Task: estimate the r²SCAN-D4/SMD//B3LYP-D4 with 12 explicit outer waters result for the aqueous equilibrium [Ca(C6H5O2)(H2O)5]⁺ + H2O ⇌ [Ca(C6H4O2)(H2O)6] + H⁺ (ligand, in any protonation state: catecholate) (remark: the same calculation in ωB97M-V/SMD missed its lab check; the method's mean absolute error on like measurements is 2.6 log units).
Answer: pKa (25 °C) 7.4

Q: What does RPBE//r²SCAN+rVV10 give for the etch step *TaCl2 + *Cl → TaCl3(g) (the Ta is an adatom, and takes Cl from the terrace) on Ta(110) with a terrace Cl density of 3.3 per nm² (1.23 nm² surface cell) (remark: not checked against measurements; other bonds change too)?
A: The ΔE_rxn (to separated products) is 3.44 eV, the E_rxn to the adsorbed product state is 0.33 eV, the desorption energy of the product molecule is 3.12 eV and the E_des (from the most stable adsorbed form found) is 3.03 eV.